Computed values

the gas-phase dissociation GaMe2(hmds) → GaMe(hmds) + CH3, hmds: bis(trimethylsilyl)amido
functional: ωB97M-V//ωB97X-D3(BJ)
remark: not checked against measurements
bond cleavage energy at 0 K: 3.24 eV

bare 4H-SiC(11-20), etch step Br2(g) → Br (on 1 C and 1 Si) + Br (on 1 Si) (Br2 breaking its Br-Br bond), 1.07 nm² cell
functional: HSE06-D3(BJ)//r2SCAN+rVV10
remark: not checked against measurements
pre-reaction adsorption energy, negative for a bound state: -1.40 eV
reaction energy referenced to the separated reactants: -2.35 eV
E(lowest product found) − E(separated reactants) for the same dissociation (product bonding may differ from the equation): -3.40 eV

gaseous P(NH2)2, name: diamidophosphorus
functional: binary-encounter-Bethe (BEB) theory on Hartree-Fock orbitals with an ωB97M-V threshold
remark: this method missed its lab check
peak electron-impact TICS: 8.83 Å²

gaseous GaMe2(OH2), name: aquadimethylgallium
functional: binary-encounter-Bethe (BEB) theory on G0W0 levels//ωB97X-D3(BJ)
remark: not checked against measurements
incident electron energy at maximum ionization cross section: 72 eV

cubic zinc-blende AlN with 12.5% of the cations substituted by Mg and 4.17% by W, stress-free, one quasi-random Al40Mg6W2N48 cell
functional: r2SCAN+rVV10
remark: not checked against measurements
energy difference from the wurtzite phase, E − E_wurtzite: 53.3 meV per formula unit

amorphous Ga-Zn oxide (Ga:Zn = 2:1), O atom (neighbours Ga at 1.86 Å (which has 3 O), Zn at 1.92 Å (4 O), Ga at 1.94 Å (5 O); 4.65 Å from the defect) at an O vacancy holding one H (charge 0; as H on metal; the missing O was bonded to 3 Ga; nearest metals Ga at 2.2 Å, Ga at 2.3 Å, Ga at 2.4 Å, Ga at 2.7 Å and Zn at 3.0 Å)
functional: HSE06 on r2SCAN geometries
remark: not checked against measurements; a learned potential made the glass; this form is never the stable one in HSE06
oxygen-17 isotropic hyperfine coupling (HFC): -75.0 MHz
oxygen-17 principal hyperfine parameter A of smallest magnitude: -57.0 MHz
¹⁷O HFC tensor principal value of intermediate magnitude: -57.0 MHz
¹⁷O hyperfine principal value (largest in magnitude): -111 MHz

gas-phase protolysis NiCp2 + HBr → NiCpBr + CpH
functional: transition-state theory with Eckart tunneling on ωB97M-V//ωB97X-D3(BJ)
remark: this method missed its lab check on rates; part of the path wasn't followed, so the barrier may be higher
common logarithm of the limiting high-pressure reaction probability per collision at 100 °C: -12.6
common logarithm of the limiting high-pressure reaction probability per collision at 200 °C: -10.7
common logarithm of the limiting high-pressure reaction probability per collision at 300 °C: -9.4
common logarithm of the limiting high-pressure reaction probability per collision at 400 °C: -8.5

bare anatase TiO₂(101), reaction Ti* + CH3COOH(g) → Ti(CH3COO)* + H* (on O) at a top Ti atom (originally bonded to 5 O), 1.55 nm² cell
functional: rev-vdW-DF2//r2SCAN+rVV10
remark: not checked against measurements
ΔE_uptake of the ligand: -1.18 eV

ZrN (space group Fm-3m), in biaxial tension in (100), equal strains in the plane, free along its normal
functional: r²SCAN
out-of-plane strain at 0.8% biaxial strain: -0.4 %
out-of-plane strain at 2% biaxial strain: -0.9 %
out-of-plane strain at 4% biaxial strain: -1.6 %
out-of-plane strain at 6% biaxial strain: -2.3 %
out-of-plane strain at 8% biaxial strain: -3.0 %

RuCl₄(ads) → RuCl₃(ads) + Cl(ads) on Al-terminated RuAl(100), CH₃CH(CH₂)CH₃-precovered at 2.8 nm⁻², 1.07 nm² cell
functional: r2SCAN+rVV10//rev-vdW-DF2
remark: the same calculation in rev-vdW-DF2 missed its lab check on clean surfaces' barriers; the layer rearranges into a higher form than its reference, and a lower one may exist; may be bound too weakly, as this method favours another spin
activation energy (Ea) relative to the adsorbed reactant state: 0.41 eV

layered hexagonal (held flat) GaN with In on 8.33% of the cation sites, clamped to the wurtzite phase's (0001) plane at +1% biaxial strain, one quasi-random Ga44In4N48 cell
functional: r2SCAN+rVV10
effective coordination number of gallium: 3.1
average length of bonds to Ga: 1.862 Å
effective coordination number of indium: 3.7
average length of bonds to In: 2.080 Å
effective coordination number of nitrogen: 3.0
average length of bonds to N: 1.870 Å

alpha-quartz GeO₂ (space group P3₁21, trigonal), yttrium substitutional on germanium (Y_Ge), charge 0, spin 1/2, about C1 symmetry, nucleus: Ge with 4 O at 1.70 to 1.77 Å, 4.03 Å from the atom with the most spin
functional: r2SCAN on HSE06 geometries
remark: a lower, rearranged state exists; the isotropic part lacks core polarization
isotropic ⁷³Ge hyperfine constant: 2.96 MHz
uniaxial part (A∥ − A_iso)/2 of the Ge-73 hyperfine tensor: -0.10 MHz

carbon diffusion in the Cu lattice
functional: r2SCAN+rVV10
remark: the same calculation in r2SCAN missed its lab check
excess energy of C on a substitutional site over the most favorable C configuration there: 1.06 eV
excess energy of C on an interstitial site over the most favorable C configuration there: 0.00 eV

short-circuited TiN(111)/Hf₀.₅Zr₀.₅O₂(001)/TiN(111) capacitor with a polar Pca2_1 film and Ti-terminated electrodes, 8 cation planes thick, ordered alloy, rock-salt TiN strained to fit the film, abrupt single-domain model, polarization counted from cubic fluorite, with W in place of the metal of the electrode's first plane at its top interface, polarized toward the top interface, at the interface that the polarization points away from
functional: r2SCAN+rVV10
remark: not checked against measurements
interfacial Hf–Ti contact density (Hf in the film, Ti in the electrode): 12.6 per nm²
d_min(Hf_film–Ti_electrode): 2.95 Å
mean interfacial bond length between film Hf and electrode Ti: 3.42 Å

cyclo[C(CCH₂)CCHCHCH]* on Co/Si-terminated CoSi₂(110)
functional: RPBE//rev-vdW-DF2
remark: the same calculation in rev-vdW-DF2 missed its lab check
formation energy ΔEf with respect to gaseous CH₄ and H₂: 9.55 eV

amorphous SiCN:H with a hydrogen content of 21 at.% (simulation cell Si₄₆N₃₂C₂₆H₂₈), reaction Si-C + H2 → Si-H + H-C of one molecule with one Si-C bond, at one 1.9 Å bond picked as typical, with the attacked Si bonded to 3 N and 1 C, and the leaving C to 1 H and 3 Si at angles of 87°, 123° and 136° to the bond
functional: PBE0-D3(BJ) on r2SCAN+rVV10 geometries
remark: barely checked against measurements; the glass is a bond-switching model; other bonds change too; this glass's gap and easiest reactions may be those of defects; probably about 0.2 eV too low, to judge by coupled cluster on molecules
E(TS) − E(free molecule) − E(empty glass): 2.88 eV
energy barrier relative to the most stable pre-reaction complex at the bond: 2.82 eV

the reaction Ti(Cp)* + H* → Ti* + CpH* on Si/Ti-terminated C54-TiSi2(131) (axes a < b < c)
functional: harmonic transition-state theory on r2SCAN+rVV10//rev-vdW-DF2
remark: the same calculation in rev-vdW-DF2 missed its lab check on barriers; only an estimate, as no saddle converged
log10 of the forward rate constant in s⁻¹ at 200 °C, per site at unit coverages: -16.7
log10 of the forward rate constant in s⁻¹ at 300 °C, per site at unit coverages: -11.4
log10 of the forward rate constant in s⁻¹ at 400 °C, per site at unit coverages: -7.7
log10 of the reverse rate constant in s⁻¹ at 300 °C, per site at unit coverages: 5.1

Ni3Si (space group Pm-3m), He trapped at a vacancy of Si, He next to 12 Ni
functional: RPBE on rescaled r2SCAN geometries
remark: not checked against measurements
interstitial He–vacancy binding energy without zero-point correction (positive = attractive): 3.39 eV
vacancy trap binding energy for the helium interstitial (attraction positive, r2SCAN ZPVE included): 3.42 eV

P substituting for Al at the Σ5 (310)[001] symmetric tilt grain boundary in θ-CuAl2, 1.1 solute atoms per nm²
functional: GGA-PBEsol
remark: not checked against measurements; may include another fault beside the boundary
E_seg at the most stable site vs. the same site type in bulk CuAl₂ (negative if bound): -0.49 eV

OsAl (space group Pm-3m), dissolved V, rich limits set by the pure elements or spontaneous vacancies, ignoring other compounds
functional: RPBE on r2SCAN geometries
remark: the same calculation in r2SCAN missed its lab check; this route is in doubt
activation energy for Os-vacancy-mediated diffusion at equilibrium under Os-rich conditions, referenced to the most stable site: 4.90 eV
equilibrium activation energy for diffusion by the Al vacancy mechanism, relative to its most stable site (Os-rich limit): 6.40 eV
equilibrium activation energy for diffusion by the Os vacancy mechanism, relative to its most stable site (Al-rich limit): 2.73 eV
activation energy for Al-vacancy-mediated diffusion at equilibrium under Al-rich conditions, referenced to the most stable site: 7.13 eV

tetragonal TiSrO₃ (space group I4/mcm, tetragonal), vanadium substitutional on titanium, charge -1, spin 1, about C1 symmetry, nucleus: V with 6 O at 1.96 to 2.03 Å, part of the defect and with the most spin
functional: r2SCAN on HSE06 geometries
remark: some of the distortion may be the host's own
local spin population from Voronoi analysis: 1.585 electrons

gas-phase dissociative ionization e⁻ + TeMe(OSiMe3) → Te(OSiMe3)⁺ + CH3 + 2 e⁻
functional: CCSD(T)//ωB97X-D3(BJ)
remark: not checked against measurements
reaction threshold energy from thermochemistry at 0 K: 10.14 eV

gas-phase proton-transfer reaction SiF₃OCH₃ + CH₃OH → SiF₂(OCH₃)₂ + HF
functional: ωB97X-D3(BJ)
activation entropy at 298 K and 1 bar relative to the separated reactants on the singlet surface: -177.1 J/(mol K)
zero-point energy correction to the activation enthalpy from separated reactants (singlet pathway): -1.3 kJ/mol

amorphous indium gallium zinc oxide with an atomic ratio of In:Ga:Zn = 1:1:2, O atom (neighbours Zn at 1.91 Å (which has 3 O), Ga at 1.92 Å (4 O), In at 2.22 Å (6 O), Zn at 2.30 Å (3 O); 2.72 Å from the defect) at an O vacancy holding one H (charge -1; as H on metal; the missing O was bonded to 1 In and 3 Zn; nearest metals Zn at 1.7 Å, In at 1.8 Å, Zn at 2.2 Å, Zn at 2.5 Å and Zn at 3.5 Å)
functional: LAK ΔSCF on r2SCAN geometries
remark: not checked against measurements; a learned potential made the glass; it may ionize in a larger cell; metals trap two of the electrons, and in HSE06 such forms are almost never as stable as charge +1; without the cell's charged background, about 0.2 eV higher per unit of positive charge
ΔBE(O 1s) relative to the O mean in the defect-free film: 0.28 eV

monoclinic HfO₂ (space group P2₁/c, monoclinic), hydrogen-tungsten pair (Hᵢ–W_Hf), net spin 2 μB at charge -1 and 1 μB at charge -2, in a metastable form at charge -1
functional: DD-r2SCAN
remark: such values missed their lab check
vertical photoionisation energy for electron release from charge state -2: 2.76 eV

interstitial O near the interface of amorphous Al2O3 on bixbyite In2O3(001), 0.0 Å into the amorphous Al2O3 from interface 2, bonded to 2 Al + 1 O at charge +2, bonded to 4 In at charge -2
functional: TASK
remark: one site in one model; not converged with the cell's size; the same calculation in HSE06 missed its lab check
effective correlation energy U_eff at charge state +1: 0.24 eV

zircon-type HfSiO₄, nitrogen-nitrogen pair (N_O–N_O), charge -1, spin 1/2, about C1 symmetry, nucleus: O with 1 Si at 1.62 Å and 2 Hf at 2.18 to 2.23 Å, 2.85 Å from the atom with the most spin
functional: HSE
remark: this charge is never the stable one
¹⁷O hyperfine coupling (Axx + Ayy + Azz)/3: -7.98 MHz
¹⁷O dipolar hyperfine coupling T (A∥ = a_iso + 2T): -2.57 MHz
local spin population from Voronoi analysis: 0.013 electrons
integrated s spin density inside the atomic PAW sphere: 0.001 electrons
p-projected spin magnetization within the atom's PAW sphere: 0.011 electrons

indium gallium oxide (amorphous, 2 In per 1 Ga), Ga atom (bonded to 4 O; to 5 O without the defect; 3.24 Å from the defect) at two interstitial H from a split H2 (charge 0; as one H on metal and a hydroxyl; the metals nearest to either H are In at 1.7 Å, Ga at 2.5 Å, In at 2.7 Å, In at 2.8 Å and In at 3.0 Å)
functional: r²SCAN
remark: such values missed their lab check; a learned potential made the glass
NQCC C_Q for Ga-71: 12.6 MHz
η (EFG): 0.83

amorphous InGaZnO4 of low density (5.24 g/cm³), O atom (neighbours Ga at 1.86 Å (which has 4 O), Zn at 1.94 Å (4 O), In at 2.21 Å (6 O)), defect-free, quenched sample 5, 1 eV broadening, energy scale calibrated to ZnO's measured peak
functional: r2SCAN with half a core hole
remark: such values missed their lab check; a learned potential made the glass
5th peak energy in O K-XANES (of 5 peaks): 543.2 eV

monolayer α-In₂Se₃-type Al₂SeTe₂ whose planes run Se, Al, Te, Al, Te from the bottom, the polar form is the one with its fourfold metal below, in the reversed form with its fourfold metal above, on the polar form's lattice
functional: LDA
remark: not checked against measurements; the gap closes away from the polar form, so it's sensitive to the k-mesh
relative energy with respect to the polar structure: 76.80 meV per 5-atom cell

W₂C (space group P3̄1m, trigonal), rhenium substitutional on tungsten (Re_W)
functional: optB86b-vdW on r2SCAN geometries
remark: not checked against measurements
Re impurity formation energy, referenced to bulk Re and bulk W: 0.53 eV

surface reaction HCOOH* → CHOH* + O* over Ir(111) in the presence of 1.9 adsorbed acac groups per nm², 1.61 nm² cell, acac: acetylacetonate
functional: r2SCAN+rVV10//rev-vdW-DF2
remark: not checked against measurements
ΔEr (each adsorbed species calculated separately): 0.05 eV